Simulation summary

Calculations on polar orthorhombic (Pca21) HfO2 with Fe on 12.5% of the cation sites and compensating vacancies on 3.12% of the O sites (stress-free, one quasi-random Hf28Fe4O62 cell) with r2SCAN+rVV10 yield a mean Bader charge of Fe of 1.87 e, a mean Bader charge of Hf of 2.72 e and a mean Bader charge of O of -1.35 e.